When Ba3W2O9 (C2/c) (gap: HSE06, wavelength: 589, thickness: 500) is calculated with r2SCAN with independent particles and HSE06's gap, at long wavelengths, the long-wavelength refractive index (IPA) is 2.108 and the zero-frequency birefringence at the independent-particle level is 0.096.
When AgCuHgGeTe4 (I-4) is calculated with DFT-HSE06, the computed minimum vertical gap between the valence and conduction bands is 0.28 eV, the ρ is 6.50 g/cm³ and the energy relative to competing phases is 5 meV atom⁻¹.
We ran DFT-r2SCAN on InIrO4 (P21/c) and found that its E_form is -1.22 eV per atom.
When rutile GeO2 (P42/mnm) is calculated with DFT-r2SCAN, the r2SCAN-BTE phonon thermal conductivity at 300 K, maximised over all directions is 62.30 W/(m·K).
We ran a photodiode's simulation (drift-diffusion, with HSE06's gap and AMSET on r2SCAN's bands) on Ca2HfO4 (Pbam) (remark: for evenly absorbed light, since the calculation absorbs none) and found that its photodiode 3 dB bandwidth is 1.50 GHz and its saturation photocurrent density is 888.3 A/cm².
When Pd3Te2(131) surface (Cmcm) is calculated with DFT-r2SCAN, the surface energy per unit area is 0.58 J m-2.
We ran HSE06 with spin-orbit coupling on Pb3S2Br2 (C2/m) and found that its E_inv (HSE06, negative for inverted bands) is 1.43 eV, its HSE06 band gap including spin–orbit coupling is 1.43 eV and its HSE06 topological band gap is 0.00 eV.
When Mn5Co3 (Cmmm) is calculated with DFT-r2SCAN, the modulus of rigidity is 99 GPa and the Young's modulus of elasticity is 241 GPa.
We ran r2SCAN+rVV10 on Al2AsP (P-4m2) and found that its phononic thermal conductivity κph parallel to the crystallographic a axis at 300 K from the BTE at the r2SCAN level is 69.11 W/(m·K), its BTE-calculated b-direction phonon thermal conductivity κph at 300 K in r2SCAN is 69.11 W/(m·K), its κL,c(300 K) from DFT (r2SCAN) + phonon BTE is 54.48 W/(m·K), its phonon mean-free-path at a normalised accumulated thermal conductivity of 0.5 at 300 K (Peierls–Boltzmann equation, r²SCAN) is 443.8 nm, its directionally averaged lattice thermal conductivity κl at 300 K for a monoisotopic composition (Peierls–Boltzmann equation, r2SCAN) is 64.23 W/(m·K) and its 4ph scattering rate Γ_4ph normalised by the total rate for heat-carrying modes at 300 K (BTE with r2SCAN force constants) is 8.0 %.
We ran DFT-r2SCAN on MnAl2Si (P63/mmc) and found that its ρ is 4.17 g/cm³, its energy relative to competing phases is 58 meV atom⁻¹, its atomization energy per atom is 3.96 eV per atom and its DOS at EF is 0.30 per eV per atom.
We ran phonons alone in r2SCAN, at 300 K on β-Nb2N (P-31m) and found that its electron λ_mfp (300 K, r2SCAN, any SOC correction applied) is 5.1 nm and its ρph(300 K) from r2SCAN with any SOC correction is 32.83 uOhm cm.
We ran r2SCAN+rVV10 on Cu2FeI4 (I-42m) and found that its volume is 30.5 A^3/atom.
When Y6GaSi2 (P-62m) is calculated with DFT-r2SCAN, the modulus of rigidity is 43 GPa and the Young's modulus of elasticity is 107 GPa.
When DyGaO3 (Pnma) is calculated with DFT-HSE06 (remark: 4f levels left out), the computed band gap Eg is 5.83 eV.
We ran AMSET (on r2SCAN's bands) on CaAl2O4 (Fd-3m) and found that its μe in the photodiode is 217.4 cm² V⁻¹ s⁻¹ and its photodiode hole mobility μh is 7.0 cm² V⁻¹ s⁻¹.
When Sr3TiNb4O15(010) surface (Pc) is calculated with DFT-r2SCAN, the surface energy per unit area is 1.08 J m-2.
When Nb2Se (P4/nmm) is calculated with r2SCAN+rVV10, the net magnetization is 0.00 μB per atom.
We ran r2SCAN+rVV10 on CsSn6Te8 (Immm) and found that its E_form is -0.39 eV per atom.
When Cd4ZnSe5 (R3m) is calculated with DFT-r2SCAN, the modulus of rigidity is 17 GPa and the Young's modulus of elasticity is 45 GPa.
When NiSO4 (Cmcm) is calculated with r2SCAN+U+rVV10, the magnetization is 0.00 T and the energy gain of the FM state over the most stable alternative spin configuration is -10 meV per magnetic atom.
When MnAs2O6 (P-31m) is calculated with PBEsol+DMFT at 600 K with no U on the anions, the threshold energy hν for an absorption coefficient of 5 per μm (insulator, DMFT) is 3.6 eV, the absorption coefficient at a wavelength of 633 nm from dynamical mean-field theory is 0.0 per μm, the R(633 nm) from DMFT is 12 %, the energy gap of the paramagnetic state in the DFT+DMFT calculation of optical properties is 2.2 eV and the share of incident solar energy absorbed by a 200 nm thin film in DMFT is 3.6 %.
We ran r2SCAN+D4 on Bi4Te2S (R-3m) and found that its modulus of rigidity is 18 GPa and its Young's modulus of elasticity is 45 GPa.
We ran DFT-r2SCAN on cuspidine-type Gd4Ga2O9(20-1) surface and found that its surface energy per unit area is 1.15 J m-2.
When Y6RhS5 (C2/m) is calculated with phonons alone in r2SCAN, at 300 K, the electron MFP at 300 K from r²SCAN is 3.0 nm.